DFT-r2SCAN gives an O atom (bonded to 1 In and 2 Ga; to 1 In, 1 Ga and 2 Zn without the defect; 2.53 Å from the defect) at interstitial H (charge -1; as a hydroxyl; nearest metals Ga at 2.4 Å, In at 2.4 Å, Zn at 2.4 Å, In at 2.7 Å and Ga at 3.4 Å) in a-InGaZnO4 obtained at a quenching rate of 3 K ps⁻¹ (remark: such values missed their lab check; a learned potential made the glass; metals trap two of the electrons, and in HSE06 such forms are almost never as stable as charge +1; includes a lasting rearrangement of the glass) a C_Q(¹⁷O) of 5.25 MHz and a quadrupole asymmetry parameter η of 0.52.